First-principles data

1. In4Se3S [P3m1], neutral Se interstitial, 32-atom cell, from the pure elements: PBE+D3(BJ) formation energy 1.87 eV
2. Pd2Ni2SiGe3 [Pm], Mn substituting for Ni (next to 4 Ge, 4 Pd and 2 Si), under +3% of biaxial strain in the (001) plane (on the ordered crystal's own axes), 12.5% Mn: DFT-PBE near-Fermi-level density of states (DOS, window half-width ≈ 0.4 eV) 0.341 states/eV per atom, spin polarisation near the Fermi level -9.97 %, total magnetization of the cell 1.743 μB, largest single-site spin moment (m_max) 2.005 μB
3. SiGe [Pm]: DFT-PBEsol calculated widest DOS gap near the Fermi level EF 0.272 eV, calculated occupied-unoccupied gap 0.272 eV [experimental value: Si0.5Ge0.5 (alloy, amorphous): optical gap 1.45 eV (film, hydrogenated a-Si,Ge:H, about 50 at.% Ge, glow discharge, Tauc plot)]
4. ThGe2(110) surface [I4_1/amd], 5.7 Å thick: DFT-PBEsol specific surface energy 0.93 J m-2
5. Janus PtSSe, sheet, thickness of 4 layers: DFT (LDA) (remark: doubtful) vacuum work function 5.68 eV
6. SnZnN2 [Pca2_1]: DFT-PBE unit cell dimension a 5.900 Å, length of lattice vector b 6.870 Å, cell length c 5.552 Å, density 6.260 g/cm^3, average distance from each atom to its closest neighbor 2.049 Å, min. internuclear distance 2.020 Å
7. ZrHfC2(10-10) surface [R-3m], 5.7 Å thick: DFT-r2SCAN vacuum work function 3.95 eV
8. NiPd(10-10) surface [P-3m1], 6.9 Å thick: DFT-PBEsol specific surface energy 1.71 J m-2